Computed values

Crystal; Space group; Theory; Result
Ca2CdSb2; Pnma; r²SCAN+rVV10; "bulk/shear modulus ratio 1.47; speed of sound (longitudinal) 3.82 km/s; vt 2.28 km/s; Debye velocity 2.52 km/s; characteristic Debye temperature Θ 244 K; minimum phonon thermal conductivity 0.49 W m⁻¹ K⁻¹"
ordered Mg₀.₂₅Cd₀.₇₅Te; P4̄3m; r²SCAN shifted to the HSE06 gap + spin-orbit coupling; "direct contribution to the absorption coefficient at 589 nm 3.1 per μm; theoretical maximum power conversion efficiency of a 0.5 μm thick solar cell from direct absorption 25.5 %"